First-principles data

Task: estimate the PET-OMat-S (machine-learned potential) result for Cs2KRbPt2C4 [Cm] (-2% biaxial strain in the (010) plane).
Answer: mean atomic volume 27.4 Å3/atom

Task: estimate the MACE-MPA-0 (machine-learned potential) result for TlSiP [R3m].
Answer: lowest Γ-point phonon frequency excluding acoustic modes (imaginary reported as negative) 29.53 cm⁻¹

Q: What does HSE06 give for Sr2Y2AgAuSe6 [No. 38]?
A: The lattice parameter a is 10.71 Å, the unit-cell parameter b is 4.160 Å, the unit-cell parameter c is 13.81 Å, the mass density is 6.111 g cm⁻³ and the mean nearest-neighbour (NN) spacing is 2.739 Å.

Q: What does MACE-MPA-0 (machine-learned potential) give for Sr2Pd3In [No. 166]?
A: The lowest Γ-point phonon frequency excluding acoustic modes (imaginary reported as negative) is 56.23 cm⁻¹.

Q: What does PBEsol give for MgBeSi2As4 [No. 82]?
A: The effective mass of electrons is 0.44 m_e.

Q: What does PBEsol give for VAlO3 [R-3]?
A: The E_f is -2.66 eV atom⁻¹.

Task: estimate the r2SCAN+SOC result for Fe3Al2Sn [P-3m1].
Answer: DOS near E_F (about ±0.2 eV) 0.951 states/eV per atom, largest on-site spin moment 1.962 μ_B and maximum on-site orbital magnetic moment (absolute value) 0.072 μ_B

Q: What does r²SCAN give for TaNbAu [No. 129]?
A: The ρ_ab (phonon-limited, 300 K) is 21.44 μΩ-cm, the c-axis resistivity due to electron-phonon scattering at 300 K is 26.41 μΩ-cm, the electron-phonon interaction constant lambda is 0.499 and the electronic MFP λ_e (T = 300 K) is 5.830 nm.